Computed values

near-interfacial O_i defect in an a-ZrO2/a-Al2O3 stack (4.4 Å into amorphous ZrO2 from interface 2, bonded to 2 O + 1 Zr at charge +2 and to 3 Zr at charge -2) was studied in HSE (remark: one site in one model; the glass itself may hold the carrier; this method missed its lab check), where its E_t − E_v (+2/+1), a-ZrO2 equals 0.41 eV, its E_CBM(a-ZrO2) − ε(+2/+1) equals 4.65 eV, its E_t − E_v (+2/+1), a-Al2O3 equals 0.03 eV and its E_CBM(a-Al2O3) − ε(+2/+1) equals 5.41 eV.